Formula & Symmetry & Functional & Result \\
\hline
CaHgSiO4·H2O & Cc & r²SCAN & average QTAIM atomic volume of Ca 11.9 Å^3; average QTAIM atomic volume of Hg 22.3 Å^3; average QTAIM atomic volume of H 1.5 Å^3; average QTAIM atomic volume of Si 2.8 Å^3; average QTAIM atomic volume of O 15.6 Å^3 \\
Zn$_2$Pd$_3$Mg & P4/mmm & r²SCAN & average QTAIM atomic volume of Mg 5.6 Å^3; average QTAIM atomic volume of Pd 19.7 Å^3; average QTAIM atomic volume of Zn 11.2 Å^3 \\
ZnY$_4$Te$_3$ & Cmmm & r2SCAN+rVV10 & average QTAIM atomic volume of Y 17.4 Å^3; average QTAIM atomic volume of Zn 34.7 Å^3; average QTAIM atomic volume of Te 40.4 Å^3 \\
PtFe$_4$V & F$\bar{4}$3m & r²SCAN & average QTAIM atomic volume of V 10.7 Å^3; average QTAIM atomic volume of Fe 11.5 Å^3; average QTAIM atomic volume of Pt 20.2 Å^3 \\
Al$_2$PdLaGe & I4mm & r²SCAN & average QTAIM atomic volume of La 22.2 Å^3; average QTAIM atomic volume of Pd 30.8 Å^3; average QTAIM atomic volume of Al 10.2 Å^3; average QTAIM atomic volume of Ge 26.7 Å^3 \\
CuGaCr4Se8 & F-43m & r²SCAN & average QTAIM atomic volume of Cu 15.5 Å^3; average QTAIM atomic volume of Ga 15.1 Å^3; average QTAIM atomic volume of Cr 10.7 Å^3; average QTAIM atomic volume of Se 27.0 Å^3 \\
AgPtBa$_2$ & P2$_1$/m & r²SCAN & average QTAIM atomic volume of Ba 30.0 Å^3; average QTAIM atomic volume of Pt 36.7 Å^3; average QTAIM atomic volume of Ag 33.0 Å^3 \\
barium cuprate & Cmcm & r²SCAN & average QTAIM atomic volume of Ba 23.9 Å^3; average QTAIM atomic volume of Cu 13.2 Å^3; average QTAIM atomic volume of O 14.4 Å^3 \\
RbInI2 & R-3m & r2SCAN+rVV10 & average QTAIM atomic volume of Rb 30.3 Å^3; average QTAIM atomic volume of In 33.6 Å^3; average QTAIM atomic volume of I 57.6 Å^3 \\
Ba2FeTiO6 & Fm-3m & r2SCAN+U & average QTAIM atomic volume of Ba 20.2 Å^3; average QTAIM atomic volume of Fe 7.1 Å^3; average QTAIM atomic volume of Ti 7.0 Å^3; average QTAIM atomic volume of O 12.1 Å^3 \\
Co$_3$Fe$_4$ & R3m & r²SCAN & average QTAIM atomic volume of Fe 11.1 Å^3; average QTAIM atomic volume of Co 11.7 Å^3 \\
Ga$_3$IrY$_3$Ge$_2$ & P$\bar{6}$2m & r²SCAN & average QTAIM atomic volume of Y 15.6 Å^3; average QTAIM atomic volume of Ir 25.0 Å^3; average QTAIM atomic volume of Ga 17.2 Å^3; average QTAIM atomic volume of Ge 26.5 Å^3 \\
ZnAgMg & Imma & r²SCAN & average QTAIM atomic volume of Mg 7.2 Å^3; average QTAIM atomic volume of Ag 25.7 Å^3; average QTAIM atomic volume of Zn 19.2 Å^3 \\
CoAg2Zn5 & I4/mmm & r²SCAN & average QTAIM atomic volume of Co 13.3 Å^3; average QTAIM atomic volume of Ag 17.3 Å^3; average QTAIM atomic volume of Zn 13.1 Å^3 \\
Zn$_5$YSr$_4$ & P4/mmm & r²SCAN & average QTAIM atomic volume of Sr 21.8 Å^3; average QTAIM atomic volume of Y 18.6 Å^3; average QTAIM atomic volume of Zn 34.2 Å^3 \\
Sc$_4$SrS$_6$ & Cmcm & r²SCAN & average QTAIM atomic volume of Sr 17.7 Å^3; average QTAIM atomic volume of Sc 10.6 Å^3; average QTAIM atomic volume of S 27.1 Å^3 \\
BiIn$_2$Hg & Fm$\bar{3}$m & r2SCAN+rVV10 & average QTAIM atomic volume of Hg 28.3 Å^3; average QTAIM atomic volume of In 25.0 Å^3; average QTAIM atomic volume of Bi 32.4 Å^3 \\
Zn$_3$Cu$_3$Ir$_2$ & Pmmm & r²SCAN & average QTAIM atomic volume of Ir 18.3 Å^3; average QTAIM atomic volume of Cu 11.4 Å^3; average QTAIM atomic volume of Zn 10.6 Å^3 \\
Ru$_3$Y$_5$ & C2/m & r²SCAN & average QTAIM atomic volume of Y 17.8 Å^3; average QTAIM atomic volume of Ru 33.8 Å^3 \\
Ir$_2$NbMg$_2$ & Cmmm & r²SCAN & average QTAIM atomic volume of Mg 10.1 Å^3; average QTAIM atomic volume of Nb 11.9 Å^3; average QTAIM atomic volume of Ir 28.0 Å^3 \\
Sn$_3$CuPd$_4$La$_2$ & P$\bar{4}$m2 & r²SCAN & average QTAIM atomic volume of La 23.2 Å^3; average QTAIM atomic volume of Pd 22.3 Å^3; average QTAIM atomic volume of Cu 16.0 Å^3; average QTAIM atomic volume of Sn 22.1 Å^3 \\
Bi$_2$PdFr$_2$ & Cmcm & r2SCAN+rVV10 & average QTAIM atomic volume of Fr 45.1 Å^3; average QTAIM atomic volume of Pd 24.9 Å^3; average QTAIM atomic volume of Bi 46.5 Å^3 \\
URb$_2$O$_2$S$_2$ & C2/m & r2SCAN+rVV10 & average QTAIM atomic volume of Rb 26.7 Å^3; average QTAIM atomic volume of U 16.5 Å^3; average QTAIM atomic volume of O 16.5 Å^3; average QTAIM atomic volume of S 34.1 Å^3 \\
Pd$_3$Ni$_4$Mo & I4/mmm & r²SCAN & average QTAIM atomic volume of Mo 13.1 Å^3; average QTAIM atomic volume of Ni 11.0 Å^3; average QTAIM atomic volume of Pd 14.9 Å^3 \\